Calculated properties

Calculations on SnCu<sub>2</sub>Ca<sub>2</sub> (#15) with MACE-MPA-0 (machine-learned potential) yield a heat of formation of -0.38 eV/atom.
Calculations on a Co<sub>4</sub>NbTi<sub>5</sub>(110) slab (#123) (4.2 Å thick film) with r²SCAN (remark: doubtful) yield an average DOS within approximately ±0.2 eV of the Fermi level of 0.704 states/eV per atom, a DOS spin polarization near E<sub>F</sub> of 2.60 % and a maximum atom-resolved spin moment of 1.092 μB.
With r²SCAN, we obtain for a ScGe<sub>3</sub>(001) slab (#63) (5.7 Å thick film) an E<sub>surf</sub> of 1.15 J/m2.
With PBEsol+D3(BJ), we obtain for SiS<sub>2</sub> (#14) a hole effective mass (harmonic mean over directions) of 1.444 m_e.
With r2SCAN+SOC, we obtain for a SnAuCu(110) slab (#216) (6.4 Å thick film) a WF of 4.53 eV.
With GGA-PBEsol, we obtain for a neutral niobium-on-tantalum antisite defect in ordered Ta<sub>0.2</sub>Nb<sub>0.8</sub>Mo (#123) (simulation box of 40 atoms) an average DOS within approximately ±0.4 eV of the Fermi level of 0.700 states/eV per atom.
With r²SCAN, we obtain for Si7C5Ge2 (Imm2) an average DOS within approximately ±0.4 eV of the Fermi level of 0.104 states/eV per atom.
Calculations on an InTa<sub>4</sub>(100) slab (#12) (6.8 Å thick film) with GGA-PBEsol (remark: doubtful: the cells may differ in a second way, such as a distortion that only some of them made, so their differences needn't come from the stated change) yield a WF of 3.91 eV.
Calculations on the (100) surface of LaRuFeSi2 (I-4m2) (6.2 Å film) with MACE-MPA-0 (machine-learned potential) yield an E<sub>surf</sub> of 1.66 J/m2.
Calculations on a Cu<sub>2</sub>GeTe<sub>3</sub>(010) slab (#44) (12.6 Å thick film) with HSE12s (remark: doubtful: it includes the strain energy of another functional's geometry) yield an E<sub>surf</sub> of 0.25 J/m2.
Calculations on ZnCoSrP (#129) with GGA-PBEsol yield an average DOS within approximately ±0.2 eV of the Fermi level of 0.616 states/eV per atom, a DOS spin polarization near E<sub>F</sub> of 20.20 % and a maximum atom-resolved spin moment of 0.281 μB.
With GGA-PBEsol, we obtain for Cr<sub>4</sub>Mo<sub>2</sub>V<sub>3</sub> (#164) a K<sub>0</sub> of 253 GPa.
With SevenNet-l3i5 (machine-learned potential), we obtain for BaSn2O3 (Imma) (remark: doubtful: it relaxed to a cell whose proportions differ from the given one's by over 8%) a heat of formation of -1.79 eV/atom.
Calculations on a MoFeSr<sub>2</sub>O<sub>6</sub>(100) slab (#87) (5.5 Å thick film) with HSE yield a magnetic moment per atom of 0.40 Bohr magnetons per atom.
Calculations on the (100) surface of BaNiO2 (Cmcm) (5.6 Å film) with r2SCAN+rVV10 yield an ionization potential of 2.47 eV.
With GGA-PBEsol, we obtain for a phosphorus-for-nitrogen substitution (site 4 of 4) in Nb<sub>5</sub>Ta<sub>3</sub>C<sub>4</sub>N<sub>4</sub> (#8) (substituted fraction x = 1/12) a substitutional energy of 2.87 eV.
With HSE, we obtain for the (110) surface of NiAgAl2 (P4/mmm) (6.1 Å film) (remark: doubtful) an average DOS within approximately ±0.2 eV of the Fermi level of 0.155 states/eV per atom.
With r²SCAN, we obtain for an oxygen-for-nitrogen substitution (next to 5 Hf and 1 Ti) in TiHf<sub>2</sub>N<sub>3</sub> (#11) (substituted fraction x = 1/12) a unit cell dimension a of 5.454 Å, a b lattice parameter of 3.150 Å, a c lattice constant of 7.681 Å, an average distance from the dopant site to its 6 nearest neighbors of 2.310 Å and a relative change in volume per atom of 0.155 %.
With MACE-MPA-0 (machine-learned potential), we obtain for Co4BC (Fdd2) (remark: doubtful: it relaxed to a cell whose proportions differ from the given one's by over 8%) an average volume per atom of 9.3 Å3/atom.
Calculations on a chlorine-for-selenium substitution in stannite SnHgCu<sub>2</sub>Se<sub>4</sub> (substituted fraction x = 1/16) with r²SCAN yield a calculated energy gap between occupied and unoccupied states of 0.000 eV.
With HISS, we obtain for ZnSnTe<sub>2</sub> (#186) a calculated band gap of 0.65 eV.
With HSE, we obtain for Ba substituting for La in La2Pd4ZnAl3 (C222) (1 in 8) (remark: doubtful: it relaxed to a cell whose proportions differ from the given one's by over 8%) an average DOS within approximately ±0.4 eV of the Fermi level of 0.486 states/eV per atom.
Calculations on a HfTeH<sub>2</sub>(11-20) slab (#160) (7.1 Å thick film) with HSE yield a film thickness (nucleus to nucleus) of 6.258 Å and a shortest nearest-neighbor distance of 1.882 Å.
With HSE, we obtain for a film with its surfaces parallel to the (100) planes of CuRuCaSi<sub>2</sub> (thickness ≈ 8 Å, Sr substituted for the outermost Ca) an average DOS within approximately ±0.2 eV of the Fermi level of 0.418 states/eV per atom.
Calculations on a FeSbSe(010) slab (#14) (12.1 Å thick film) with r2SCAN+rVV10 yield an E<sub>surf</sub> of 1.24 J/m2.
Calculations on a phosphorus-for-selenium substitution (site 5 of 7) in Sn<sub>2</sub>V<sub>2</sub>SSe<sub>7</sub> (#8) (doped with 7.14% phosphorus) with GGA-PBEsol yield an average DOS within approximately ±0.4 eV of the Fermi level of 0.538 states/eV per atom, a DOS spin polarization near E<sub>F</sub> of 27.43 %, a total spin moment per cell of 1.425 μB and a maximum atom-resolved spin moment of 0.863 μB.
Calculations on an ordered SnAs<sub>0.8</sub>P<sub>0.2</sub>(100) slab (#139) (4.0 Å thick film) with r²SCAN yield an E<sub>surf</sub> of 0.36 J/m2.
With GGA-PBEsol, we obtain for a tin-for-aluminum substitution in AlWNb<sub>2</sub>C<sub>2</sub> (#186) (substituted fraction x = 1/8) an average DOS within approximately ±0.4 eV of the Fermi level of 0.420 states/eV per atom.
Calculations on an iron-for-gallium substitution (site 2 of 2) in GaInBAs<sub>3</sub> (#1) (substituted fraction x = 1/4) with r²SCAN (remark: doubtful: the moment doesn't fit the electron count, so bands are partly filled on this k-mesh) yield a calculated energy gap between occupied and unoccupied states of 0.000 eV.
With r²SCAN, we obtain for Zn substituting for Fe (next to 4 B, 8 Co, 1 Fe and 2 Ni) in Fe3Co4NiB4 (Cmm2) (1 in 9) an average DOS within approximately ±0.4 eV of the Fermi level of 0.548 states/eV per atom, a DOS spin polarization near E<sub>F</sub> of -53.71 %, a total spin moment per cell of 34.9 μB and a maximum atom-resolved spin moment of 2.625 μB.
With PET-MAD-S 1.6 (machine-learned potential), we obtain for PbCsI<sub>2</sub>Cl (#31) a K<sub>0</sub> of 15 GPa.
With WC, we obtain for TaTiC (#156) an average DOS within approximately ±0.2 eV of the Fermi level of 0.987 states/eV per atom and a mean magnitude of the group velocity on the Fermi surface of 2.661 10⁵ m/s.